PET-MAD-S 1.6 (machine-learned potential) gives AlZrB₄ [Pmmm] ((001) biaxial strain, ε = -1%) a minimum optical phonon frequency ω_min at the Γ point (imaginary modes negative) of 154.9 cm^-1. rev-vdW-DF2 predicts that LiBr [I4/mmm] (in the unit cell of LiCl) has a minimum optical phonon frequency ω_min at the Γ point (imaginary modes negative) of 65.04 cm^-1. PET-MAD-S 1.6+D3(BJ) (machine-learned potential) gives TiZrBa₂O₆ [Amm2] (+2% biaxial strain in (100), no Poisson relaxation) a minimum optical phonon frequency ω_min at the Γ point (imaginary modes negative) of 84.46 cm^-1. MACE-MPA-0 (machine-learned potential) gives Nb₂Zr₄N₃ [C2/m] a minimum optical phonon frequency ω_min at the Γ point (imaginary modes negative) of 121.0 cm^-1. DFT-PBE predicts that Al₂GaP₃ [P3m1] (in the unit cell of GaAl₂As₃) has a minimum optical phonon frequency ω_min at the Γ point (imaginary modes negative) of 88.13 cm^-1. DFT-PBEsol gives wurtzite CdSe [P6₃mc] a minimum optical phonon frequency ω_min at the Γ point (imaginary modes negative) of 32.98 cm^-1. vdW-DF-cx predicts that RbCsFCl [P4mm] has a minimum optical phonon frequency ω_min at the Γ point (imaginary modes negative) of 26.23 cm^-1. DFT-PBEsol gives Li2MgGeO4 [C2/m] a minimum optical phonon frequency ω_min at the Γ point (imaginary modes negative) of 221.8 cm^-1. SevenNet-l3i5 (machine-learned potential) gives WAg₂O₄ [Fd3̄m] (in the unit cell of Na₂WO₄) a minimum optical phonon frequency ω_min at the Γ point (imaginary modes negative) of 38.03 cm^-1. GFN1-xTB (tight binding) predicts that In₂AsP [P4̄m2] (+1% [001] uniaxial strain) has a minimum optical phonon frequency ω_min at the Γ point (imaginary modes negative) of 34.31 cm^-1. PET-OMat-S (machine-learned potential) predicts that GePbCSn [Pmm2] has a minimum optical phonon frequency ω_min at the Γ point (imaginary modes negative) of 56.10 cm^-1. DFT-PBEsol predicts that VCa₂N₃ [C2/c] (under an applied pressure of 4 GPa) has a minimum optical phonon frequency ω_min at the Γ point (imaginary modes negative) of 78.39 cm^-1, a mean electronic dielectric constant ε∞ of 7.174 and a mean long-wavelength refractive index of 2.678. DFT (LDA) gives NbZrN₂ [P6̄m2] (+4.5% [112̄0] uniaxial strain) a minimum optical phonon frequency ω_min at the Γ point (imaginary modes negative) of 148.1 cm^-1. DFT-PBEsol gives CdHgZn2S4 [P3m1] (-1% biaxial strain in the (10-10) plane) a minimum optical phonon frequency ω_min at the Γ point (imaginary modes negative) of 27.99 cm^-1. DFT (LDA) predicts that a 2D sheet of In₂SeS has a minimum optical phonon frequency ω_min at the Γ point (imaginary modes negative) of 40.12 cm^-1. DFT-PBE gives ReO3-type WO₃ ((001) biaxial strain, ε = +0.75%) a minimum optical phonon frequency ω_min at the Γ point (imaginary modes negative) of -336.7 cm^-1. SevenNet-l3i5 (machine-learned potential) predicts that FePb₂TeO₆ [Fm3̄m] has a minimum optical phonon frequency ω_min at the Γ point (imaginary modes negative) of -166.2 cm^-1. SevenNet-l3i5 (machine-learned potential) predicts that Fe₃Pd₃CoMn [P4̄m2] has a minimum optical phonon frequency ω_min at the Γ point (imaginary modes negative) of 50.53 cm^-1. DFT (LDA) gives BN [Fmm2] (-1.2% [100] uniaxial strain) a minimum optical phonon frequency ω_min at the Γ point (imaginary modes negative) of 752.6 cm^-1. DFT-PBEsol predicts that AlBaSiH [P3m1] has a minimum optical phonon frequency ω_min at the Γ point (imaginary modes negative) of 146.1 cm^-1. DFT-PBE gives AuInSeTe [P3m1] a minimum optical phonon frequency ω_min at the Γ point (imaginary modes negative) of 20.68 cm^-1. PBE+D3 predicts that wurtzite InSb (+2.4% [11̄00] uniaxial strain, lateral dimensions fixed) has a minimum optical phonon frequency ω_min at the Γ point (imaginary modes negative) of 23.68 cm^-1. PET-OMAD-S (machine-learned potential) gives scheelite-type YAsO₄ a minimum optical phonon frequency ω_min at the Γ point (imaginary modes negative) of 145.1 cm^-1. DFT-PBEsol predicts that WHfN₂ [P6̄m2] (under an applied pressure of 8 GPa) has a minimum optical phonon frequency ω_min at the Γ point (imaginary modes negative) of 108.2 cm^-1.